Simulation summary

- a Ge dangling bond (backed by two Si and one Ge) near the interface of SiO2 on relaxed Si0.5Ge0.5(001), 0.9 Å into the Si0.5Ge0.5 from interface 1, total charge 0, reaction: Ge• + H2S → Ge-SH + H: r2SCAN (remark: one path at one site in one model; the released atom ends up bonded, not free; the top is that of the reactants' approach, before the bond breaks; r2SCAN's zero-point terms may not suit the hybrids; not checked against measurements) apparent activation energy relative to the separated neutral dangling bond and gas-phase H2S 0.95 eV
- near-interface Si dangling bond (back bonds: 2 Si, 1 O) in Al2O3 on Si(001), 0.6 Å into the Si from interface 1, the upper (001) face of Si against Al2O3, total charge 0, reaction: Si• + H2S → Si-SH + H: r2SCAN+rVV10 (remark: one path at one site in one model; the bonds that change differ from those named; the released atom ends up bonded, not free; only one step of a longer route, starting from an intermediate; not checked against measurements) apparent activation energy relative to the separated neutral dangling bond and gas-phase H2S 0.61 eV, energy of the final state with respect to the neutral dangling bond plus free H2S 0.37 eV